Calculated properties

Calculations on Al5WTi6 in Cmmm with EAM (force field) (remark: doubtful: it relaxed to a cell whose proportions differ from the given one's by over 8%; without LO-TO splitting) yield a highest zone-center phonon of 283 cm⁻¹. Calculations on Zr2NbSi2 in P4/mbm with PET-OMAD-S (machine-learned potential) (remark: without LO-TO splitting) yield a highest zone-center phonon of 412 cm⁻¹. Calculations on MoAlSb in I4mm with GGA-PBEsol (remark: without LO-TO splitting) yield a highest zone-center phonon of 338 cm⁻¹. Calculations on Au8Ga2Sb in C2/m with GGA-PBEsol (remark: without LO-TO splitting) yield a highest zone-center phonon of 178 cm⁻¹.